{"compound": "As1 Ir1 Pd2 Te2", "space_group": "Pnma", "system": "(001) surface", "method": "r²SCAN", "surface formation energy [J/m^2]": 0.40}
{"compound": "Cu1 Te4 Tl2 V1", "space_group": "Fddd", "system": "(010) surface", "method": "r2SCAN+rVV10", "surface formation energy [J/m^2]": 0.25}
{"compound": "Pt3 Sn1", "space_group": "P-6m2", "system": "(10-11) surface", "method": "r²SCAN", "surface formation energy [J/m^2]": 1.37}
{"compound": "Cu1 Ga1 O6 Si2", "space_group": "C2/c", "system": "(11-1) surface", "method": "r²SCAN", "surface formation energy [J/m^2]": 0.66}